Compound  Symmetry  System  Method  Remark  Result
HfS₂  I4₁/amd, no. 141  As dopant on a S site, 1/16 substitution  optB88-vdW  doubtful  net spin moment of the cell 0.326 μB; largest spin moment on one atom 0.083 μB
Al8As3PSb4  C2  -  rSCAN  doubtful: it includes the strain energy of another functional's geometry  formation energy -0.45 eV per atom
(101)-oriented SrRuPF surface  P4/nmm, no. 129  thickness t = 14.5 Å  SG4  doubtful: it includes the strain energy of another functional's geometry  surface energy 1.19 J/m²
(100)-oriented Pd₃Sn surface  I4/mmm, no. 139  thickness t = 8.1 Å  HSEsol  -  work function 4.66 eV
Ba2Au4AgGa3  P-4m2  -  MS0  -  density of states within about 0.4 eV of the Fermi level 0.476 states/eV per atom
TiMoNi₂Al₄  Pmm2, no. 25  neutral Mo on the Ti site, calculated in a cell of 32 atoms  r2SCAN  -  density of states within about 0.4 eV of the Fermi level 0.566 states/eV per atom
InGa₅Al₂N₂P₆  Cm, no. 8  -  r2SCAN  -  volume 18.7 Å³ per atom
MoWRh₄  P-1, no. 2  -  r2SCAN  -  density of states within about 0.4 eV of the Fermi level 0.717 states/eV per atom; energy of mixing from MoRh2 and WRh2 in the Cmcm structure -0.232 meV/atom
Sc₈CuC₄  P-1, no. 2  Hf dopant on a Sc site (site 1 of 2), 1/16 substitution  GAM  -  density of states within about 0.4 eV of the Fermi level 0.834 states/eV per atom
(10-10)-oriented In₅Bi surface  R32, no. 155  thickness t = 6.6 Å  PBEsol  doubtful: the cells may differ in a second way, such as a distortion that only some of them made, so their differences needn't come from the stated change  surface energy 0.42 J/m²
Mg2Cu3P  P63/mmc  (10-10) surface, 4.3 Å film  r2SCAN  -  surface energy 1.18 J/m²
(100)-oriented CaAuBi₂ surface  I4/mmm, no. 139  thickness t = 11.7 Å  N12  -  density of states within about 0.2 eV of the Fermi level 0.488 states/eV per atom